When an O atom (bonded to 1 In and 2 Ga at 1.82 to 2.31 Å) in amorphous InGaZnO₄ generated with a cooling rate of 270 K/ps (quenched structure 5, no defects) is calculated with r2SCAN with semicore states (remark: such values missed their lab check; a learned potential made the glass), the ¹⁷O quadrupolar coupling constant C_Q is -4.08 MHz.